Simulation summary

r2SCAN + SOC gives holes in TaNiP2 (space group Pnma) (remark: The undoped crystal's own electrons and holes change the coefficient by 10 μV/K or more up to 10²¹ per cm³ at 300 K, up to 10²¹ at 600 K and up to 10²¹ at 900 K, and the second set's often at heavier doping and lower temperature too. Those values hang on the overlap, and on giving electrons and holes the same relaxation time. r2SCAN can close a real gap) a Seebeck coefficient at 900 K (doping 1e+18 per cm³) of 5 μV/K, a Seebeck coefficient at 900 K (doping 1e+19 per cm³) of 5 μV/K, a Seebeck coefficient at 900 K (doping 1e+20 per cm³) of 5 μV/K and a Seebeck coefficient at 900 K (doping 1e+21 per cm³) of 7 μV/K.
r2SCAN + SOC predicts that holes in CdIn4As4Se (space group R3m) (remark: The undoped crystal's own electrons and holes change the coefficient by 10 μV/K or more up to 10¹⁸ per cm³ at 300 K, up to 10¹⁹ at 600 K and up to 10²⁰ at 900 K, and the second set's often at heavier doping and lower temperature too. Those values, of which some even have their sign reversed, hang on the gap, and on giving electrons and holes the same relaxation time. r2SCAN usually makes a gap too narrow. HSE06 gives these bands a gap of 0.35 eV) has a Seebeck coefficient at 900 K (doping 1e+19 per cm³) of 20 μV/K.
r2SCAN + SOC gives holes in strontium magnesium antimonide SrMg5Sb4 (space group #164) (remark: The undoped crystal's own electrons and holes change the coefficient by 10 μV/K or more up to 10¹⁸ per cm³ at 600 K and up to 10¹⁹ at 900 K, and the second set's often at heavier doping and lower temperature too. Those values hang on the gap, and on giving electrons and holes the same relaxation time. r2SCAN usually makes a gap too narrow. HSE06 gives these bands a gap of 0.71 eV) a Seebeck coefficient at 900 K (doping 1e+18 per cm³) of 34 μV/K.
r2SCAN + SOC predicts that electrons as charge carriers in 10H-SiC (space group #156) has a Seebeck coefficient at 900 K (doping 1e+18 per cm³) of -644 μV/K, a Seebeck coefficient at 900 K (doping 1e+19 per cm³) of -446 μV/K, a Seebeck coefficient at 900 K (doping 1e+20 per cm³) of -252 μV/K and a Seebeck coefficient at 900 K (doping 1e+21 per cm³) of -86 μV/K.
r2SCAN + SOC predicts that electrons as charge carriers in molybdenum nickel phosphide MoNiP2 (space group #194) (remark: The undoped crystal's own electrons and holes change the coefficient by 10 μV/K or more up to 10²¹ per cm³ at 300 K, up to 10²¹ at 600 K and up to 10²¹ at 900 K, and the second set's often at heavier doping and lower temperature too. Those values hang on the overlap, and on giving electrons and holes the same relaxation time. r2SCAN can close a real gap. HSE06 gives these bands no gap) has a Seebeck coefficient at 900 K (doping 1e+18 per cm³) of -5 μV/K, a Seebeck coefficient at 900 K (doping 1e+19 per cm³) of -5 μV/K and a Seebeck coefficient at 900 K (doping 1e+21 per cm³) of -9 μV/K.
r2SCAN + SOC predicts that holes in Ge5Te4Se (space group #12) (remark: The undoped crystal's own electrons and holes change the coefficient by 10 μV/K or more up to 10¹⁸ per cm³ at 300 K, up to 10¹⁹ at 600 K and up to 10²⁰ at 900 K, and the second set's often at heavier doping and lower temperature too. Those values hang on the gap, and on giving electrons and holes the same relaxation time. r2SCAN usually makes a gap too narrow. HSE06 gives these bands a gap of 0.27 eV) has a Seebeck coefficient at 900 K (doping 1e+18 per cm³) of 44 μV/K and a Seebeck coefficient at 900 K (doping 1e+19 per cm³) of 76 μV/K.
r2SCAN + SOC gives holes in Ba3Si4P6 (space group #11) (remark: The undoped crystal's own electrons and holes change the coefficient by 10 μV/K or more up to 10¹⁹ per cm³ at 900 K, and the second set's often at heavier doping and lower temperature too. Those values hang on the gap, and on giving electrons and holes the same relaxation time. r2SCAN usually makes a gap too narrow. HSE06 gives these bands a gap of 1.08 eV) a Seebeck coefficient at 900 K (doping 1e+18 per cm³) of 19 μV/K.
HSE06 + SOC predicts that holes in Cu3AsO4 (space group #121) has a Seebeck coefficient at 900 K (doping 1e+18 per cm³) of -202 μV/K, a Seebeck coefficient at 900 K (doping 1e+19 per cm³) of -201 μV/K, a Seebeck coefficient at 900 K (doping 1e+20 per cm³) of 28 μV/K and a Seebeck coefficient at 900 K (doping 1e+21 per cm³) of 268 μV/K.